DFT results

Calculations on Li solute at the Σ5(210)[001] STGB in bcc Mo (most stable site, one solute atom per 0.89 nm²) with r2SCAN meta-GGA yield a nearest Mo neighbour distance from the Li solute of 2.44 angstrom, a q$_{Bader}$ of the Li solute of 0.80 e and a Li solute Voronoi volume of 14.9 Å³.

With DFT (PBEsol), we obtain for Mn solute at the Σ7(0001) twist GB in hcp Ru (0.75 solute atoms per nm²) (remark: the same calculation in r2SCAN missed its lab check) a lowest segregation energy E$_{seg}$,min with respect to the most stable solute site in bulk Ru (negative if bound) of -0.08 eV.

With ωB97M-V//ωB97X-D3(BJ), we obtain for gaseous Co(Me-amd)2 (Me-amd: N,N'-dimethylacetamidinate) a ground-state spin multiplicity (2S+1) of 4.

With r2SCAN meta-GGA, we obtain for an As substitutional on Al (AsAl) in α-alumina [R$\bar{3}$c, rhombohedral] (net spin 1 μB at charge -3 and 0 μB at charge -4, in a metastable form at charge -4) (remark: one charge is never the lowest (negative U); an unsure charge correction; such values missed their lab check) a structural relaxation energy of the q = -3 state from the atomic positions of the q = -4 state of 1.74 eV, a mean number of phonons emitted (Huang–Rhys factor) on relaxing in charge state -3 from the charge -4 geometry of 42, an effective mode energy in charge state -3, one-dimensional -3/-4 configuration coordinate of 35 meV, a structural relaxation energy of the q = -4 state from the atomic positions of the q = -3 state of 1.76 eV, a mean number of phonons emitted (Huang–Rhys factor) on relaxing in charge state -4 from the charge -3 geometry of 39 and an effective mode energy in charge state -4, one-dimensional -3/-4 configuration coordinate of 39 meV.

Calculations on the band of the O-H stretch of weakly hydrogen-bonded OH bonded to Si (2 modes per cell) at the reacting site after the step O-SiMe3* + ZrCl4 → O-ZrCl3* + SiMe3Cl (earlier: SiMe3(NMe2) binds at O-H and loses NMe2 as HNMe2) on OH-terminated α-cristobalite SiO$_{2}$(101) with 4.9 single Si-OH groups per nm² (1.6 nm² cell) with DFT (PBEsol) (remark: the product may have lower forms) yield a mean bond length ⟨r⟩ of the stretching bonds of 0.978 angstrom.

Calculations on one triplet O2 molecule in GeSe$_{2}$ (amorphous) (at one cell's bottleneck, in a ring of 10 Ge and 10 Se atoms, centred 2.5 Å from the nearest atom of the undisturbed glass, closest contact O to Se 2.89 Å) with r²SCAN on r²SCAN+rVV10 geometries (remark: not checked against measurements; a learned potential made the glass; the search can miss sites where the gas takes an electron or reacts; the top is approximate, as no saddle converged) yield an overall permeation barrier along the optimal minimum-energy path (MEP) through the glass, referenced to the isolated gas species of 0.44 eV and a diffusion energy barrier ΔE$_{diff}$ (top of the easiest pathway through the glass, with the lowest-energy site as zero) of 0.49 eV.

With harmonic transition-state theory on rev-vdW-DF2, we obtain for the reaction Ta(NH2)Cp(CO)2* → Ta(NH2)Cp(CO)* + CO* on N-terminated ε-TaN(10-11) (remark: this method missed its lab check on barriers) a log10(k$_{f}$/s⁻¹) at 200 °C of 9.4, a log10(k$_{f}$/s⁻¹) at 300 °C of 10.1, a log10(k$_{f}$/s⁻¹) at 400 °C of 10.5 and a log10 k$_{b}$ (s⁻¹ per site, unit coverages) at 300 °C of 5.6.

With HSE06 on r²SCAN+rVV10 geometries, we obtain for Zn-Ti co-doped wurtzite AlN with 8.33% Zn and 8.33% Ti on the cation sites ((0001) film at +1% biaxial strain, one quasi-random Al40Zn4Ti4N48 cell, uniform polarization reversal through the layered hexagonal structure) a calculated band-gap energy (at the transition state) of 2.33 eV.

Calculations on CH3NH2 adsorbed on Al-terminated Ni2Al3(10-11) with optB88-vdW//rev-vdW-DF2 (remark: the same calculation in rev-vdW-DF2 missed its lab check on binding energies) yield a Gibbs adsorption energy within the harmonic approximation at 200 °C and 10 Pa of -0.08 eV, a Gibbs adsorption energy within the harmonic approximation at 300 °C and 10 Pa of 0.17 eV and a Gibbs adsorption energy within the harmonic approximation at 400 °C and 10 Pa of 0.41 eV.

With DFT (PBEsol), we obtain for the band of the antisymmetric C-H stretch of CH3 bonded to Si (6 modes per cell) at the reacting site after the step N-H* + SiMe3(NMe2) → N-SiMe3* + HNMe2 on monoclinic HfO$_{2}$(001) after amination, bearing bridging NH$_{2}$ at 3.8 nm⁻² and bridging OH at 3.8 nm⁻² (1.1 nm² cell) (remark: such values missed their lab check in r2SCAN+rVV10; the product may have lower forms) an intensity-weighted mean harmonic frequency of 3031 1/cm.

Calculations on a complex of an Al substitutional on Si and an Al substitutional on Si (AlSi–AlSi) in disilicon dinitride oxide [Cmc2$_{1}$, orthorhombic] (in its lowest form at each charge) with HSE06 hybrid DFT (remark: the supercell may bias an open shell's anisotropy; not checked against measurements) yield a slope of the defect formation energy versus biaxial strain in the (001) plane (tensile positive) for charge state 0 of -177 meV/% and a strain derivative of the defect formation energy under uniaxial tension along [100], charge state 0 of -98 meV/%.

Calculations on a complex of an O substitutional on As and a vacancy on the Ga sublattice (OAs–VGa) in ZB gallium arsenide (charge 0, C3v symmetry, local vibrational mode: the only one, 2-fold degenerate) with r2SCAN meta-GGA (remark: a nearby empty level may soften the modes too much; another spin is lower in r2SCAN) yield an ω$_{harm}$ of 413 1/cm, a harmonic vibrational frequency (64-site supercell, single k-point) of 414 1/cm and a harmonic frequency ω with the defect oxygen atom labeled as ¹⁸O instead of ¹⁶O of 391 1/cm.

Calculations on the TS of MoCl$_{5}$(g) + Si(OH)(NH$_{2}$)$_{3}$(g) → Mo(OSi(NH$_{2}$)$_{3}$)Cl$_{4}$(g) + HCl(g) (doublet path; second reactant: a molecular model of a silanol on nitride; surface modeled: silicon nitride) with ωB97X-D3(BJ) (remark: another of the model's groups binds in the highest saddle, which may lie too low) yield a H-O Mayer bond order (breaking bond) of 0.21 and a Mayer bond index for the forming Mo-O bond of 0.65.

With r²SCAN-D4//ωB97X-D3(BJ), we obtain for the protolytic elimination of HCl from ZrH$_{3}$Cl + H$_{2}$ to form ZrH$_{4}$ in the gas phase (remark: the same calculation in ωB97M-V missed its lab check on transition metals' reaction enthalpies) an enthalpy of reaction at 298 K of 222.5 kJ/mol.

With r2SCAN meta-GGA, we obtain for a Ge vacancy near the interface of GeO2 on Ge(001) (2.1 Å into the Ge from interface 1, at a site bonded to 4 Ge) (remark: one site in one model; one charge is only metastable; the defect moves or rebonds away from this site; includes a wider rearrangement of the stack; its rebonding leaves an atom further out short of a bond; not converged with the cell's size; the same calculation in HSE06 missed its lab check) a (-2/-4) charge transition level above the Ge VBM of 0.88 eV.

With r²SCAN on HSE06 geometries, we obtain for a complex of a Sc substitutional on Si and interstitial F (Sc$_\text{Si}$–F$_\text{i}$) in 4H-silicon carbide [P6$_{3}$mc, hexagonal] (4H polytype, charge -1, spin 1/2, on the quasi-cubic site of Si, about C1 symmetry, nucleus: F with 3 Si at 1.88 to 2.14 Å and 1 Sc at 2.11 Å, part of the defect, 2.21 Å from the atom with the most spin) (remark: this charge is never the stable one) a net spin within the atom's Voronoi cell of 0.022 electrons.

With r2SCAN meta-GGA, we obtain for an In atom (bonded to 5 O at 2.05 to 2.29 Å) in amorphous indium gallium oxide with an atomic In:Ga ratio of 1:2 (defect-free, quenched sample 8) (remark: such values missed their lab check, which had only other elements; a learned potential made the glass) a ¹¹⁵In quadrupolar coupling constant C_Q of -94 MHz and an electric field gradient asymmetry parameter of 0.21.

With DFT (PBEsol), we obtain for the band of the antisymmetric Si-C stretch of CH3 bonded to Si (mixed with the rock of CH3 bonded to Si; 2 modes per cell) at the reacting site after the step Si-H* + SiMe3(NMe2) → Si-SiMe3* + HNMe2 on Si(100)-(2×1) with the dangling bond of each dimer atom saturated by H (1.2 nm² cell) (remark: not checked against measurements; the product may have lower forms) an absolute IR intensity A per cell (E-field perpendicular to the surface) of 0.1 km/mol.

With HSE06 on r²SCAN geometries, we obtain for amorphous La$_{2}$O$_{3}$ with one added Ti atom (Fermi level at mid-gap) (remark: not checked against measurements; a learned potential made the glass; this method may prefer other sites) a preferred charge state of 4 e.

With PBEsol ΔSCF on HSE06 geometries, we obtain for an Al atom (bonded to 4 O at 1.76 to 1.84 Å; 3.2 Å from the defect's centre; 4.8 Å into the amorphous Al2O3 from the interface at the Ga face (0001) of GaN) at interstitial H (charge +1; 2.6 Å into the amorphous Al2O3 from the interface at the Ga face (0001) of GaN) in a stack of Al2O3 on GaN(0001) (remark: atoms' shifts narrowly missed their lab check; one small model of the interface; the glass has partly ordered; the frozen core made Al's shifts 12% off in test molecules) an E$_{B}$ − ⟨E$_{B}$⟩ for Al 2p (average taken inside the amorphous Al$_{2}$O$_{3}$ without the defect) of 0.66 eV, an initial-state contribution to the Al 2p core-level shift relative to the mean line position inside defect-free amorphous Al$_{2}$O$_{3}$ of 0.63 eV and a core-hole relaxation contribution to the Al 2p chemical shift vs. the defect-free a-Al$_{2}$O$_{3}$ interior average of 0.03 eV.

Calculations on a Ga dangling bond (backed by three As) near the interface of Al2O3 on In0.5Ga0.5As(110) (0.8 Å into the In0.5Ga0.5As from interface 2, the lower (110) face of In0.5Ga0.5As against Al2O3, total charge 0, reaction: Ga• + HF → Ga-F + H) with r2SCAN meta-GGA (remark: one path at one site in one model; the released atom ends up bonded, not free; only H's modes are counted; not checked against measurements) yield a change in forward barrier height due to zero-point energy, for hydrogen of -0.156 eV, a zero-point energy of the transition state minus that of the reactant state, with deuterium of -0.110 eV, a ZPE(transition state) − ZPE(final state) for hydrogen of -0.089 eV, a ΔZPE of the reverse barrier with deuterium of -0.063 eV, a zero-point vibrational energy (ZPVE) correction to the energy of reaction, with H of -0.067 eV and a ZPE(final state) − ZPE(initial state), D isotope of -0.047 eV.

With RPBE//rev-vdW-DF2, we obtain for CH$_{3}$OH* + F* → CH$_{3}$O* + HF* on Rh(111) predosed to 9.9 F per nm² (1.01 nm² cell) (remark: an adsorbed state may be short-lived) a transition-state energy relative to the separately adsorbed products of 1.15 eV.

With dielectric-dependent r²SCAN hybrid on r²SCAN geometries, we obtain for O on Sb's site at the Al core of the 30° Shockley partial in AlSb [F-43m] (Burgers vector 1/6⟨112⟩, line along ⟨110⟩, glide plane (111), core structure: glide set, with its core atoms paired along the line, one defect per 17.5 Å of line) (remark: the same calculation in r2SCAN missed its lab check in Si; includes the potential of a charged line, which depends on the cell) an E$_{b}$ to the dislocation (E$_{b}$ > 0 attractive), E$_{F}$ at midgap, q$_{core}$ = +1, q$_{bulk}$ = -1 of 0.96 eV.

Calculations on the reaction AlH(acac)* → AlH* + acac* on Pt(111) (acac: acetylacetonate) with optB88-vdW//rev-vdW-DF2 (remark: this method puts whole depositions too far uphill; a pose with a barely broken bond is lower) yield a reaction energy for separately adsorbed reactants and products of 1.31 eV.

With r²SCAN-D4/SMD//B3LYP-D4, we obtain for the wet-etch step in which aqueous OH⁻ breaks the Zr-O bond of the ZrO$_{2}$ cluster model Zr(OH)$_{3}$-OZr(OH)$_{3}$ (2 further explicit waters, etchant at 1 mol/L, hydrolysis) (remark: this method missed its lab check; the metal has fewer neighbors than in many solids, so may react far more easily than its film; the metal may hold too few waters; ωB97M-V's barriers on metals are below measured ones; forms with a further bridge, which can be much lower, were left out) a Gibbs energy of activation at 25 °C taken as the largest increase from the reactants or any preceding minimum of 41.9 kJ/mol and a base-10 logarithm of the per-bond Eyring rate in s⁻¹ at 25 °C and an etchant concentration of 1 mol L⁻¹ of 5.4.

With r²SCAN+rVV10//rev-vdW-DF2, we obtain for CH3O adsorbed on Ir(111) precovered with 1.9 (MeCp) per nm² (1.61 nm² cell) (remark: the same calculation in rev-vdW-DF2 missed its lab check on clean surfaces) a ΔE$_{f}$ (vs. CH$_{4}$(g), H$_{2}$O(g), H$_{2}$(g)) of 1.12 eV.

With r²SCAN+rVV10, we obtain for Ca,Nb-codoped polar orthorhombic HfO$_{2}$ (Pca2₁) with 6.25% Ca and 12.5% Nb on the cation sites (stress-free, one quasi-random Hf26Nb4Ca2O64 cell, single domain, axis 1 the long one and 3 along the polarization as counted from fluorite) (remark: linear only in small strains) an e33^clamped-ion of 0.60 C/m2, an e33 − e33^(0), with e33^(0) the clamped-ion term of -2.05 C/m2 and a clamped-ion elastic stiffness C33 of 448 GPa.

With r2SCAN meta-GGA, we obtain for TaAl3 [I4/mmm] (D022 structure, in shear on (110) along [1-11], other stresses relaxed) (remark: past the first instability in r2SCAN) a frequency of the softest non-translational phonon mode in a small supercell under 21% shear strain (negative values denote imaginary modes) of -1.39 THz.

With r²SCAN+rVV10, we obtain for the reaction Fe* + 3 F* + 2 CH4(g) → Fe vacancy + FeF(CH3)2(g) + 2 HF(g) at a top Fe atom (originally bonded to 5 F) on 5-coordinated surface site of FeF$_{3}$ (01$\bar{1}$2) (1.33 nm² cell) (remark: this method missed its lab check on which materials etch) an overall energy of reaction per atom etched of 7.45 eV.

With TASK on r²SCAN geometries, we obtain for InGaZnO4 (R3m) with Sc on 11.1% of the In sites (1.4×10²¹ cm⁻³) (crystal with Ga and Zn in separate layers, periodic array of neutral dopants, at the undoped r2SCAN lattice, no spin-orbit coupling) (remark: not checked against measurements) a valence-band shift ΔE$_{v}$ relative to the undoped crystal, aligned at the host cores of 0.001 eV, a spectral weight retained by the valence band edge of 99 %, a proportion of the VBM wavefunction residing on Sc of 0.0 %, a doping-induced conduction band edge shift (aligned at the host cores) of 0.129 eV, a spectral weight retained by the conduction band edge of 98 % and a Sc-projected weight of the conduction-band edge of 0.6 %.

With DD-PBE0 on HSE06 geometries, we obtain for Ga on Zr's site next to a vacancy of O in monoclinic ZrO2 [P21/c] (charge -2, spin 1/2, on the O site with 3 Zr at a mean 2.09 Å, about C1 symmetry, nucleus: Zr with 6 O at 2.11 to 2.26 Å, with the most spin) (remark: hardly checked against measurements for such a metal; much of the isotropic part may be the PAW potential's error; the isotropic part is numerically unsure by about 3 MHz; the orbital term is left out, and may be large; the isotropic part lacks core polarization) an a$_{iso}$(⁹¹Zr) of 66.3 MHz.

Calculations on the aqueous conversion of [Mo(H3SiO4)(OH)3(H2O)] (trigonal bipyramidal, triplet, ligand bound by 1 O, protonated at O ×3) to [Mo(H3SiO4)(OH)3(H2O)2] (octahedral, triplet, ligand bound by 1 O, protonated at O ×3) (balanced by liquid water; ligand, in any protonation state: silicate) with LC-ωPBE-D3(BJ)/SMD//B3LYP-D4 with no outer waters (remark: not checked against measurements) yield a change in standard Gibbs free energy at 25 °C of 5.7 kJ/mol.